Calculated properties

[DFT-r2SCAN] Ta10AgAu in C2/m: average distance between Au and its 14 nearest neighbours = 3.041 Å, average distance between Ag and its 14 nearest neighbours = 3.039 Å